HSE06 predicts that the Pt interstitial in AlSb (F-43m, no. 216) (using elemental reference phases for the atomic chemical potentials) (remark: a lower state may be missing; a hybrid suits this metal reservoir poorly; not checked against measurements) has a formation energy (E_F = E_g/2) of 0.27 eV, a preferred defect charge q with the electron chemical potential at mid-gap of 0.00 e, an energy of formation for net charge 0 with the electron chemical potential at the VBM of 0.27 eV and an energy of formation for net charge -2 with the electron chemical potential at the VBM of 3.24 eV. r²SCAN with semicore states gives a Ga atom (bonded to 5 O at 1.85 to 2.06 Å) (the higher in coupling of 2 such) in amorphous In-Ga oxide (In:Ga = 1:2) (defect-free, quenched sample 5) (remark: such values missed their lab check; a learned potential made the glass) a NQCC C_Q for Ga-71 of 11.9 MHz. PBEsol on r²SCAN geometries gives an Co atom inserted into amorphous HfAl2O5 (q = +1, midgap Fermi level, mean over the most stable site in each supercell) (remark: not checked against measurements; a learned potential made the glass) a formation energy in the Co-rich limit (bulk Co reference) of 1.63 eV and an E_sol vs. isolated Co atom of -4.19 eV. transition-state theory on r²SCAN+rVV10 with PBEsol's prefactor predicts that an isolated Mn adatom at the A step of stepped Hf(0001) (square microfacet) (remark: this method missed its lab check on barriers; the search for paths was incomplete; a saddle lies slightly off the traced path; functionals disagree on its spin; the slab's magnetism may be an artefact) has a single-path hop rate of a step-attached adatom along the step foot at 25 °C of 580000 s⁻¹, a single-path hop rate of a step-attached adatom along the step foot at 100 °C of 1.7e+07 s⁻¹, a single-path hop rate of a step-attached adatom along the step foot at 250 °C of 7.8e+08 s⁻¹ and a single-path hop rate of a step-attached adatom along the step foot at 400 °C of 6.6e+09 s⁻¹. r²SCAN gives an O atom (bonded to 3 In; 3.53 Å from the defect) at an O vacancy holding one H (charge -1; as H on metal; the missing O was bonded to 3 In and 1 Ga; nearest metals Ga at 1.5 Å, In at 2.4 Å, In at 2.4 Å, In at 2.5 Å and Ga at 3.6 Å) in indium gallium oxide (amorphous, 1 In per 1 Ga) (remark: not checked against measurements; a learned potential made the glass; it may ionize in a larger cell; metals trap two of the electrons, and in HSE06 such forms are almost never as stable as charge +1; without the cell's charged background, about 0.2 eV higher per unit of positive charge; with the core hole its sign may differ) an O 1s binding energy shift in the initial-state approximation, relative to the O mean in the pristine film of -0.78 eV and an initial-state contribution to the O 1s binding energy shift, referenced to the same atom with no defect present of -0.02 eV. CCSD(T)//ωB97X-D3(BJ) gives the reaction Ti(CH3)Cl3(g) + SiHCl3(g) → Ti(SiCl3)(CH3)Cl2(g) + HCl(g) (remark: not checked against measurements) a reaction enthalpy ΔH_r (298 K) of 180.5 kJ/mol. r²SCAN+rVV10 gives an M-phase (P21/c) Hf0.5Zr0.5O2 (011) film with 8 layers of metal ions and vacuum on both sides (alternating planes of hafnium and zirconium, oxygen atoms added as peroxide, 3 on each face per 38 Å² cell) (remark: not checked against measurements) an average cation Bader charge in cation layer 1 (counted from the surface with the higher vacuum level) of 2.60 e, an average cation Bader charge in cation layer 2 (counted from the surface with the higher vacuum level) of 2.63 e, an average cation Bader charge in cation layer 3 (counted from the surface with the higher vacuum level) of 2.67 e, an average cation Bader charge in cation layer 4 (counted from the surface with the higher vacuum level) of 2.66 e, an average cation Bader charge in cation layer 5 (counted from the surface with the higher vacuum level) of 2.66 e and an average cation Bader charge in cation layer 6 (counted from the surface with the higher vacuum level) of 2.67 e. RPBE//r²SCAN+rVV10 gives the reaction Co(N2H4)* + 2 Cl* → CoCl2(N2H4)(g) at the added Co atom (originally bonded to 4 Cl) on CoCl2(10-14) with one added CoCl2 unit (1.49 nm² cell) (remark: not checked against measurements; its electronic state is in doubt) an E_des(etch product) of 0.68 eV. ωB97M-V/SMD//B3LYP-D4 predicts that NH3-promoted Si–O hydrolysis in water of Si(OSiH3)(CH3)2-OSiH3 (a cluster model of low-k organosilicate glass) (associative pathway, 3 additional explicit waters, etchant concentration 1 mol/L) (remark: this method missed its lab check) has a ΔE_el(separated reactants → reactant complex) of -31.3 kJ/mol, a ΔE_elec of TS1 (Si–O formation, H transfer) vs. separated reactants of 16.6 kJ/mol, an electronic energy of the adduct intermediate relative to the separated reactants of -4.1 kJ/mol, an electronic energy of the silicon–oxygen bond cleavage transition state (TS2) referenced to the infinitely separated reactants of 9.1 kJ/mol and an electronic energy of the post-reaction complex with respect to the separated reactants of -37.7 kJ/mol. r²SCAN+rVV10 gives the etch step (*Si)2(*SiH)SiH + F2(g) → (*Si)(*SiH)SiHF + *SiF (F2 breaking the Si-Si back bond; doped with As; As in place of a subsurface Si, two bonds from the site) on dimerized Si(100)-(2×1) with one terminal Si-H bond per dimer atom (periodic slab with a lateral area of 1.18 nm²) (remark: a state is metallic, and so sensitive to the k-mesh; its k-points omit Γ, so the gap may be too wide) a computed thin-slab energy gap before the reaction step, taking surface states into account of 0.00 eV. RPBE gives near-interface Ge dangling bond (back bonds: 2 Ge, 1 O) in HfO2 on Ge(001) (0.4 Å into the Ge from interface 2, the lower (001) face of Ge against HfO2, total charge 0, reaction: among the atoms of Ge-H + HF, a step that breaks Ge-H, O-Hf, Hf-O, O-H and Hf-F and forms Ge-F, Hf-O and H-H) (remark: one path at one site in one model; an end point may not be fully relaxed; may include a change elsewhere in the stack; the path dips below its start; not checked against measurements) an E_IS − [E(neutral passivated site) + E(HF, gas)] of -0.36 eV. RPBE//r²SCAN+rVV10 gives the removal of one surface atom as AlF3(g) on hydroxylated α-Al2O3(1-102), with 4.1 terminal OH and 4.1 bridging OH per nm², after adsorbing 3.3 HF per nm² (lateral cell area of 1.22 nm²) (remark: not checked against measurements; an upper bound; the starting surface has a lower form) a lowest-energy removal cost among the sites examined, any ligands taken off the surface of 4.63 eV. r²SCAN ΔSCF on r²SCAN+rVV10 geometries gives a P atom (bonded to 3 Cl, and to Ru of the surface) of intact adsorbed PCl3 on clean Ru(0001) (surface concentration Γ = 0.99 nm⁻²) (remark: not checked against measurements; at best metastable, as a reacted form is lower) a work-function-corrected P 2p3/2 binding energy shift vs. P with 3 bonded Cl neighbours in PCl3 vapour (Φ of the adsorbate-free surface added) of -3.47 eV, a phosphorus 2p3/2 chemical shift (initial-state part, relative to phosphorus bonded to 3 Cl in PCl3 vapour, after adding the work function of the surface without adsorbates) of 0.56 eV and a final-state (FS) term of the P 2p3/2 CLS (ref. P bound to 3 Cl in PCl3 gas, adsorbate-free surface WF added) of -4.03 eV. r²SCAN + T-matrix and Boltzmann transport gives Mn substituting for In in ZnInGaO4 (R3m, no. 160) (modeled as ordered, net defect charge +1 e, 2S = 3, defects at 1 × 10²⁶ m⁻³, scattering by free carriers omitted) (remark: this method missed its lab check on dopants that give free carriers; leaves out scattering by the defect's spin or reorientation; the change in the bonds probably reaches beyond the atoms calculated; the real, disordered material conducts heat much less well) an average phonon-defect relaxation rate 1/τ at 0.5 THz, mass mismatch only of 0.0043 ns⁻¹, an average phonon-defect relaxation rate 1/τ at 1 THz, mass mismatch only of 0.065 ns⁻¹, an average phonon-defect relaxation rate 1/τ at 1.5 THz, mass mismatch only of 0.33 ns⁻¹, an average phonon-defect relaxation rate 1/τ at 2 THz, mass mismatch only of 0.76 ns⁻¹, an average phonon-defect relaxation rate 1/τ at 3 THz, mass mismatch only of 12 ns⁻¹ and an average phonon-defect relaxation rate 1/τ at 4 THz, mass mismatch only of 14 ns⁻¹. r²SCAN+rVV10 predicts that the Mo(110)/w-Al0.67Sc0.33N(0001)/Mo(110) capacitor in short circuit (8 cation planes thick, ordered alloy with zigzag chains of the rarer cation, at +2% biaxial strain, bcc Mo strained to fit the film, abrupt single-domain model, planes counted from the interface that the polarization points away from) (remark: not checked against measurements; the electrode is strained by up to 5.7%) has an average cation charge from Bader analysis in cation layer 1 of 2.18 e, an average cation charge from Bader analysis in cation layer 2 of 2.23 e, an average cation charge from Bader analysis in cation layer 3 of 2.23 e, an average cation charge from Bader analysis in cation layer 4 of 2.23 e, an average cation charge from Bader analysis in cation layer 5 of 2.23 e and an average cation charge from Bader analysis in cation layer 6 of 2.23 e. LAK on r²SCAN geometries gives an O atom (bonded to 4 Zn; 2.77 Å from the defect) at interstitial H (charge -1; as a hydroxyl; nearest metals Zn at 2.2 Å, Zn at 2.4 Å, Zn at 2.4 Å, Zn at 2.4 Å and Zn at 2.8 Å) in gallium zinc oxide (amorphous, 1 Ga per 5 Zn) (remark: such values missed their lab check; a learned potential made the glass; it may ionize in a larger cell; metals trap two of the electrons, and in HSE06 such forms are almost never as stable as charge +1; includes a lasting rearrangement of the glass; the sign means little, as η is near 1) a ¹⁷O quadrupole coupling constant (C_Q) of 1.39 MHz. rev-vdW-DF2 predicts that the reaction HfCp2Cl* → HfCpCl* + (Cp)* on Si-terminated HfSi(210) (axes b < c < a) (remark: this method puts whole depositions too far uphill) has a surface reaction energy ΔE, each adsorbate in its own cell of -0.48 eV. DD-r²SCAN predicts that La on Hf's site next to interstitial H in HfO2 (Pca21) (in its lowest form at each charge) (remark: not checked against measurements) has a lowest eigenvalue of the elastic dipole tensor in charge state 0 (positive for lattice expansion) of 19.1 eV, an intermediate eigenvalue of the elastic dipole tensor in charge state 0 (positive for lattice expansion) of 22.3 eV and a maximum eigenvalue of the elastic dipole tensor P_ij for q = 0 (positive = expansive) of 24.4 eV. DD-PBE0 on HSE06 geometries predicts that F on O's site next to F on O's site in rutile TiO2 (P42/mnm) (charge 0, spin 1, about C2 symmetry, nucleus: Ti with 6 O at 1.87 to 2.03 Å, 2.87 Å from the atom with the most spin, mean of 2 alike) (remark: hardly checked against measurements for such a metal; much of the isotropic part may be the PAW potential's error; the orbital term is left out, and may be large) has a ⁴⁷Ti Fermi contact term a_iso of 1.61 MHz. PBE0-D3(BJ)//ωB97X-D3(BJ) gives the reactant complex of the gas-phase oxidative addition Pt(acac)2 + CH3OH → PtH(CH3O)(acac)2 (singlet; acac: acetylacetonate) (remark: not checked against measurements) a ΔH(298 K) relative to separated reactants of -28.1 kJ/mol. HSE06 predicts that the B–B complex (B_C–B_Si) in zincblende SiC (3C polytype, charge +1, spin 1/2, about Cs symmetry, nucleus: B with 3 Si at 1.93 to 1.99 Å, part of the defect and with the most spin) (remark: probably depends on the cell's size; in a test radical the isotropic part was over 25% off the all-electron value) has an A(¹¹B) principal value (smallest in magnitude) of -19.9 MHz, a principal ¹¹B hyperfine coupling constant with the second-largest absolute value of -22.0 MHz, a largest-magnitude principal value of the ¹¹B hyperfine tensor of 44.4 MHz and a core-polarization correction to the ¹¹B Fermi-contact hyperfine coupling of -29.2 MHz. HSEsol gives Ca substituting for Sn in tetragonal rutile SnO2 (energetically preferred configuration in each charge state) (remark: not checked against measurements) a relaxation volume in charge state -1 with the Fermi level at the valence band maximum of 11.8 Å3 and a relaxation volume in charge state -1 with the Fermi level at the conduction band minimum of 3.2 Å3. RPBE on r²SCAN geometries gives Re substituting for vanadium in V2N (P-31m, no. 162) (rich limits from the elemental reference phases or the onset of spontaneous vacancy formation, neglecting secondary compound phases) (remark: not checked against measurements) a Re impurity formation energy in the V-rich limit, referenced to bulk Re of 1.68 eV and a Re impurity formation energy in the N-rich limit, referenced to bulk Re of 0.41 eV. PBEsol with a finer k-mesh on r²SCAN+rVV10 geometries predicts that (111)-oriented polar orthorhombic HfO2 (space group Pca2_1) between short-circuited (0001)-oriented ruthenium electrodes (hcp ruthenium constrained to the film's in-plane cell, film 10 cationic layers thick, one domain, sharp interfaces, polarization defined against the cubic fluorite parent) (remark: the same calculation in HSE06 missed its lab check) has a φ_Bn at the interface where P points from the electrode into the film of 1.81 eV, an E_C − E_F at the interface that the polarisation points towards of 2.05 eV, a φ_Bp at the interface where P points from the electrode into the film of 2.56 eV and a hole injection barrier at the electrode to which the polarization points of 2.32 eV.